- gas-phase reaction RhCl(CO)2 + H2 → RhH(CO)2 + HCl: transition-state theory on ωB97M-V//PBE0-D3(BJ) (remark: not checked against measurements; the saddle lies below the separated products; a lower saddle may have been missed; oxidative addition wasn't searched) decadic logarithm of the rate per molecule (s⁻¹) at T = 200 °C with 100 Pa of the co-reactant 0.6, decadic logarithm of the rate per molecule (s⁻¹) at T = 300 °C with 100 Pa of the co-reactant 1.9, decadic logarithm of the rate per molecule (s⁻¹) at T = 400 °C with 100 Pa of the co-reactant 2.4
- α-cristobalite SiO2 (101) with silanol number αOH = 4.9 nm⁻² (single silanols), surface O atom (bonded to Si; accepting an H bond from N, accepting an H bond from O; level with the adsorbate-free surface's top heavy atom) beside reacted Nb(NtBu)(NEt2)3 (turned into C16H41N4Nb (with H2 from the slab, on O)), coverage 0.61 per nm²: HSE06 ΔSCF on r2SCAN+rVV10 geometries (remark: its lab check passed, but had no case like this; other products may be lower) O 1s binding energy (referenced to the vacuum level of the adsorbate-free surface, calibrated to one measured line) 535.00 eV, O 1s BE shift from the substrate signal -2.95 eV
- amorphous In-Ga-Zn-O (In:Ga:Zn = 1:3:6), O vacancy (charge +1; the missing O was bonded to 1 In, 1 Ga and 1 Zn; nearest metals Ga at 2.1 Å, In at 2.1 Å, Zn at 2.5 Å, Zn at 3.2 Å and Ga at 3.4 Å): LAK on r2SCAN geometries (remark: not checked against measurements; a learned potential made the glass; this form is never the stable one in HSE06) standard deviation σ of the entire In, Ga and H hyperfine pattern in ESR 114.3 mT, standard deviation σ of the entire In, Ga and H hyperfine pattern in ESR after removing the nucleus with the largest contribution 45.4 mT, spin delocalization (participation ratio, fraction of the ~150-atom cell) 0.038
- Pb [Fm-3m], slip by 1/2[110] on (001): r2SCAN meta-GGA magnitude of the slip vector 3.532 Å